Crystal, Symmetry, System, Method, Remark, Result
HCOOH* → HCOO* + H* on Rh(111), -, -, rev-vdW-DF2, not checked against measurements, reaction energy (each species adsorbed separately) -0.62 eV
adsorbate-free Si(001)-(2×1) strained biaxially by +1.5% in the surface plane, -, "reaction Sn (adatom) + Si (top layer) → Sn (top layer) + Si (adatom) (incorporation of an adatom), 2.44 nm² cell", rev-vdW-DF2//r2SCAN+rVV10, not checked against measurements, incorporation energy (negative if favourable) 0.19 eV
N_O in amorphous In-Ga-Zn-O (In:Ga:Zn = 3:1:2), -, "at an O site originally bonded to In at 2.08 Å, In at 2.09 Å, In at 2.12 Å, Fermi level at the conduction band minimum, against ½N2 and ½O2", HSE06, "a learned potential made the glass; not checked against measurements, and a related check on crystals missed; one site in one model", formation energy (charge +1) 5.43 eV; formation energy (charge -1) 4.31 eV
gas-phase reaction NbF4Cl → NbF4 + Cl, -, -, a collision-limit estimate on CCSD(T)//PBE0-D3(BJ), not checked against measurements, log10 of an upper bound on the high-pressure rate constant in s⁻¹ (200 °C) -21.1; log10 of an upper bound on the high-pressure rate constant in s⁻¹ (300 °C) -14.4; log10 of an upper bound on the high-pressure rate constant in s⁻¹ (400 °C) -9.8
rutile SnO2, -, "Ta substitutional on Sn (TaSn), charge +1, atom: O with 1 Ta at 2.00 Å and 2 Sn at 2.11 to 2.12 Å, 2.0 Å from the defect", r2SCAN ΔSCF, such values missed their lab check, core-level O 1s binding-energy shift (relative to the perfect crystal) 0.54 eV; initial-state part of the O 1s shift (relative to the perfect crystal) 0.66 eV; final-state (screening) part of the O 1s shift (relative to the perfect crystal) -0.12 eV
gallium nitride (GaN), -, Ge substitutional on Ga (GeGa), HSE06, -, "distance from the Ge atom to its nearest neighbour, N (charge +1) 1.88 Å; displacement of the Ge atom from the lattice site (charge +1) 0.00 Å"
"aqueous conversion of [Sn(HO2)(OH)3(H2O)2] (octahedral, singlet, ligand bound by 1 O, protonated at O) to [Sn(HO2)(OH)3(H2O)] (trigonal bipyramidal, singlet, ligand bound by 1 O, protonated at O)", -, "balanced by liquid water; ligand, in any protonation state: peroxide", PBE0-D3(BJ)/SMD//B3LYP-D4 with no outer waters, not checked against measurements, standard Gibbs energy change at 25 °C 6.7 kJ/mol
Cu, Fm-3m, "adsorbed atomic Cl on the (111) surface, unreconstructed, with the B step (close-packed, with a triangular microfacet), on the vicinal (332) surface with terraces 11.7 Å wide, one Cl per 7.6 Å of step", r2SCAN+rVV10 on rescaled PBEsol geometries, not checked against measurements, "binding energy to the step (from its best terrace site to its best step site, positive if it gathers at steps) 0.27 eV; change in the step energy per length (on moving the Cl from the terrace to the step) -36 meV/Å; log10 of the ratio of its best step site's occupancy to its best terrace site's (dilute Boltzmann estimate at 25 °C) 4.6; log10 of the ratio of its best step site's occupancy to its best terrace site's (dilute Boltzmann estimate at 200 °C) 2.9; log10 of the ratio of its best step site's occupancy to its best terrace site's (dilute Boltzmann estimate at 400 °C) 2.1"
a single Al adatom on two layers of pseudomorphic Al on Ru(0001), -, -, PBEsol, "not checked against measurements; the adatom is metastable, as it's lower once it enters or rearranges the surface; the added element's arrangement is assumed", hopping diffusion barrier in the easiest direction 0.077 eV
single Mo adatom on a single pseudomorphic layer of Rh on Ir(111), -, -, r2SCAN+rVV10, this method missed its lab check on metal adatoms; the program warned about an electronic state; the added element's arrangement is assumed, adsorption energy from the free atom (negative if bound) -4.470 eV
Re, P63/mmc, coherent twin boundary on (10-12), LDA on r2SCAN geometries, not checked against measurements, fault energy 726 mJ/m²
reaction Ru(Me-amd)(CO)* → Ru(CO)* + Me-amd* on Ru/Si-terminated CsCl-type RuSi(110), -, "Me-amd: N,N'-dimethylacetamidinate", r2SCAN+rVV10//rev-vdW-DF2, this method puts whole depositions too far uphill, reaction energy (each species adsorbed separately) 0.72 eV
amorphous In-Ga mixed oxide with a molar In-to-Ga ratio of 1:1, -, "O atom (bonded to 2 In and 1 Ga; to 1 In and 2 Ga without the defect; 3.83 Å from the defect) at an O vacancy (charge 0; the missing O was bonded to 1 In and 2 Ga; nearest metals Ga at 1.7 Å, Ga at 1.7 Å, In at 2.5 Å, In at 2.9 Å and Ga at 3.2 Å)", LAK on r2SCAN geometries, such values missed their lab check; a learned potential made the glass, quadrupole coupling C_Q of ¹⁷O 4.17 MHz
V adatom on a free-standing 1H-WSe2 monolayer containing a single top-layer Se vacancy, -, "where it lands from above, in a periodic sheet of 80 atoms", HSE06+rVV10 on r2SCAN+rVV10 geometries, -, highest filled level relative to the vacuum (on the atom's side) -5.19 eV; lowest empty level relative to the vacuum (on the atom's side) -3.44 eV
α-cristobalite SiO2(101) surface with 4.9 single silanol groups/nm², -, "reaction O-H* + InCl3 → O-InCl2* + HCl (first ligand exchange), 1.63 nm² cell", r2SCAN+rVV10, so low a frequency is only rough, lower bound on the transition state's imaginary frequency 58 cm-1
titanium nitride (Ti2N), P42/mnm, Co substitutional on Ti (CoTi), RPBE on r2SCAN geometries, -, magnetic moment of Co 0.7 μB
unpassivated Si(100) reconstructed into asymmetric dimers with p(2×2) periodicity, -, "band of the Si-N stretch of N bonded to two C and Si (mixed with the motion of the slab's own bonds; one mode per cell) at the reacting site after the step Hf(NEtMe)4 → Hf(NEtMe)3* + NEtMe*, 1.2 nm² cell", PBEsol, not checked against measurements; the product may have lower forms, "infrared intensity (per cell, field normal to the surface) 3.0 km/mol"
gas-phase EI fragmentation pathway HfCl3(NCO) + e⁻ → [HfCl3]⁺ + NCO + 2e⁻, -, -, ωB97M-V//ωB97X-D3(BJ), not checked against measurements, thermochemical threshold energy at 0 K 13.20 eV
C54-TiSi2, -, Zn substitutional on Ti (ZnTi), PBEsol, not checked against measurements, change in formation energy at a hydrostatic volume change of -1.5% 21 meV; change in formation energy at a hydrostatic volume change of +1.5% -25 meV; change in formation energy at -2% biaxial strain in the (001) plane -68 meV; change in formation energy at +2% biaxial strain in the (001) plane -34 meV; change in formation energy at -1% strain under uniaxial stress along [100] -32 meV; change in formation energy at +1% strain under uniaxial stress along [100] 21 meV
InGaZnO4, P2/m, "Li on Zn's site next to Si on Ga's site, Ga and Zn ordered in rows, charge +1, spin 1/2, about C1 symmetry, nucleus: O with 2 Ga at 1.86 to 2.08 Å and 2 Zn at 2.04 to 2.05 Å, 2.68 Å from the atom with the most spin", HSE06, -, principal ¹⁷O hyperfine value (smallest in size) 4.39 MHz; principal ¹⁷O hyperfine value (middle in size) 4.62 MHz; principal ¹⁷O hyperfine value (largest in size) -18.3 MHz; core-polarization part of the isotropic ¹⁷O hyperfine coupling 6.16 MHz
hcp Mg, P63/mmc, "(0001) top surface, current along [11-20], single crystal with fully diffuse surfaces", r2SCAN + a Boltzmann size-effect model, not checked against measurements, square-wire resistivity at 295 K (5 nm wide) 20.5 μΩ cm; square-wire resistivity at 295 K (10 nm wide) 12.7 μΩ cm; square-wire resistivity at 295 K (20 nm wide) 8.64 μΩ cm
the reaction CH3CC* + O* → CH2CC* + OH* on Mo(110), -, -, optB88-vdW//rev-vdW-DF2, the same calculation in rev-vdW-DF2 missed its lab check, activation barrier from the separately adsorbed reactants 1.81 eV
gas-phase reaction ScCp2(NCO) → ScCp2 + NCO, -, -, PBE0-D3(BJ), not checked against measurements, bond dissociation enthalpy at 298 K 480.6 kJ/mol; reaction entropy at 298 K and 1 bar 174 J/(mol K)
gas-phase reaction MoCl5 + cyclo[OSiH2OSiH2OSiH2OSiH2] → Mo(OSiH2OSiH2OSiH2OSiH2Cl)Cl4, -, second reactant: a molecular model of a siloxane ring of four Si; surface modeled: silica, PBE0-D3(BJ)//ωB97X-D3(BJ), not checked against measurements, "activation enthalpy at 298 K (from separated reactants, doublet path) 38.7 kJ/mol"